First-principles data

Calculations on the Sn-for-In substitution in the near-interface region of an a-Al<sub>2</sub>O<sub>3</sub>/bixbyite In<sub>2</sub>O<sub>3</sub>(001) stack (0.9 Å inside the bixbyite In<sub>2</sub>O<sub>3</sub> layer, measured from interface 1) with hybrid DFT (HSE06) (remark: one site in one model; shallow levels aren't counted) yield a stable charge across the gap of bixbyite In2O3 of 1 e.